AcRuCoO6 in P-31c by optPBE-vdW (remark: doubtful: it includes the strain energy of another functional's geometry) -> E_form -1.92 eV per atom
Mg₂ZnTe₃ in #71 by OFR2 (remark: doubtful: it includes the strain energy of another functional's geometry) -> E_form -0.63 eV per atom
LaPtNi₃Pd in #74 by HSE06 hybrid DFT (remark: doubtful: it includes the strain energy of another functional's geometry) -> E_form -0.44 eV per atom
In₂Ga₃P₂Sb₃ in #160 by DFT (PBEsol) -> E_form -0.11 eV per atom